Compound	Symmetry	Functional	Remark	G_VRH [GPa]	E_Hill [GPa]	c11 [GPa]	c12 [GPa]	c13 [GPa]	c33 [GPa]
SrCrFeP2	I-4m2	HSE06 hybrid DFT	doubtful	41.23	94.78	104.5	-12.73	33.42	99.16